## MgCd2I6 (C2/m)
r²SCAN+rVV10 results
hole mass (along b): 1.0 m_e
hole mass (at 7° from a): 1.1 m_e
hole mass (at 7° from the normal to the ab plane): 1.4 m_e

## CuO7V2Zn (C2)
r2SCAN meta-GGA results
hole mass (along b): 13 m_e
hole mass (at 11° from a): 17 m_e
hole mass (at 11° from the normal to the ab plane): 28 m_e

## C6H4B2Cl6N2Se (C2/c)
r²SCAN+rVV10 results
hole mass (at 4° from c): 3.2 m_e
hole mass (at 4° from the normal to the bc plane): 19 m_e
hole mass (along b): 23 m_e

## CaC2O4 (calcium oxalate) (C2/m)
r2SCAN meta-GGA results
hole mass (at 5° from c): 6.7 m_e
hole mass (at 5° from the normal to the bc plane): 34 m_e

## Br6Na2Zr (P-31m)
r²SCAN+rVV10 results
hole mass (in the ab plane): 4.2 m_e
hole mass (along c): 0.51 m_e

## Cs2NiVSe4 (C2/c)
r²SCAN+rVV10 results
hole mass (along b): 1.9 m_e
hole mass (along a): 44 m_e

## BiPaS4 (P2/m)
r²SCAN+rVV10 results
hole mass (at 6° from the normal to the ab plane): 0.34 m_e
hole mass (along b): 3.7 m_e
hole mass (at 6° from a): 4.3 m_e

## SbP4O12 (P-1)
r2SCAN meta-GGA results
hole mass (at 4° from [101]): 5.8 m_e
hole mass (at 9° from [110]): 25 m_e

## Na8Bi2Te (Immm)
r²SCAN+rVV10 results
hole mass (along a): 0.22 m_e
hole mass (along b): 1.4 m_e
hole mass (along c): 7.0 m_e

## BiLi6O6Rb (R-3m)
r2SCAN meta-GGA results
hole mass (in the ab plane): 1.8 m_e
hole mass (along c): 1.6 m_e

## CdMoO6P (P21/c)
r²SCAN+U results
hole mass (normal to the ab plane): 18 m_e
hole mass (along a): 39 m_e
hole mass (along b): 48 m_e

## K2S6Sc2U (C2/m)
r²SCAN+rVV10 results
hole mass (along b): 13 m_e
hole mass (along a): 18 m_e